Calculated properties

## Ta5Mo3 (space group P4/mmm)
MACE-MPA-0 (machine-learned potential) results
bulk modulus: 251 GPa

## monoclinic As2Se3 (space group P2_1/c), Sb on the Se site (Sb_Se) (site 2 of 3), 1 in 24
r2SCAN+D3(BJ) results
net spin moment of the cell: 1 μB
largest spin moment on one atom: 0.339 μB